We ran r²SCAN on BaTa<sub>2</sub>F<sub>6</sub> in P-31m and found that its calculated min. direct gap is 0.416 eV.
When Mo<sub>3</sub>SSe<sub>5</sub> in P3m1 is calculated with r2SCAN+rVV10 (remark: without LO-TO splitting), the highest-frequency Γ mode without LO–TO splitting is 379 cm^-1.
When CuV<sub>2</sub>O<sub>6</sub> in P-1 (uniaxially strained by +1% along [001]) is calculated with MACE-MPA-0+D3(BJ) (machine-learned potential) (remark: without LO-TO splitting), the highest-frequency Γ mode without LO–TO splitting is 845 cm^-1.
We ran r²SCAN on chalcopyrite MgGeP<sub>2</sub> (shear strain of +0.75% between the [100] and [001] directions) and found that its calculated band gap is 1.73 eV. Measurements on unstrained MgGeP2 (sphalerite, F-43m) find a band gap of 2.0 eV.